We ran r2SCAN+rVV10 with HSE06 band edges on a Sr2Ta2O7(010)/Si(110) stack, fit 3 and found that its valence offset (film less substrate) is -3.40 eV and its conduction offset (film less substrate) is -0.154 eV.